Computed values

We ran PBEsol on N-doped anatase TiO<sub>2</sub> with 1 N on the O sublattice and 1 H at interstitial sites per 8 f.u. (stress-free Cm phase, most stable arrangement tested, ideal anatase frame with a ≤ b) (remark: not checked against measurements) and found that its unit-cell dimension a is 3.762 Å, its b-axis length is 3.786 Å, its c is 9.577 Å, its formula-unit volume is 34.10 Å³ and its max. cell-angle deviation from 90° is 0.5 deg.
We ran r²SCAN on Ru<sub>i</sub> in RuSi [Pm-3m] (remark: this method missed its lab check on diffusion in compounds; a lower path may exist) and found that its migration barrier is 0.65 eV and its diffusion activation energy Q, E<sub>f</sub> + E<sub>m</sub>, stoichiometric composition at 300 °C is 8.96 eV.